Computed values

We ran PBEsol on the (11-20) surface of Ba2PtNi in R3m (4.3 Å film) and found that its surface energy is 0.70 J/m².
When the (0001) surface of PtRh₃ in P6₃/mmc (t_film = 6.6 Å) is calculated with PBEsol, the surface energy is 2.16 J/m².